Computed values

We ran PBEsol ΔSCF on r2SCAN+rVV10 geometries on a C atom (in C4H13N2OSn; bonded to 3 H and N; one of 4 alike) of the adsorbed product of the step O-Sn(NMe2)3* + H2O → O-Sn(NMe2)2(OH)* + HNMe2 (earlier: Sn(NMe2)4 binds at O-H and loses NMe2 as HNMe2) on low-cristobalite SiO2 (101) facet terminated by single silanols at 4.9/nm² (adsorbed at a surface density of 0.61 × 10¹⁴ per cm²) (remark: not checked against measurements; the product may have lower forms) and found that its shift in C 1s binding energy from that of C bonded to 3 H and N in tetrakis(dimethylamido)tin(IV) vapour is 0.23 eV.